Crystal  System  Functional  Remark  Result
bixbyite indium(III) oxide  C<sub>O</sub>–Al<sub>In</sub> pair, charge +4, C1 symmetry, local vibrational mode: the 3rd highest of 7 found about its light atoms  DFT (r2SCAN)  its lab check passed, but had no case like this; further local modes may be missing  harmonic vibrational frequency shift on substituting ¹³C for the defect's ¹²C -6.6 cm-1
rutile stannic oxide  H<sub>i</sub>–Va<sub>Sn</sub> pair, charge -3, C1 but nearly Cs symmetry, local vibrational mode: the 3rd highest of 3 found about its light atoms, mostly of atoms other than the defect's H, in a phonon gap  DFT (r2SCAN)  its lab check passed, but had no case like this; further local modes may be missing  H→D isotope shift of the defect's harmonic vibrational frequency -5.4 cm-1; harmonic isotopic frequency ratio ω_H/ω<sub>D</sub> (D substituted for the H atom of the defect) 1.013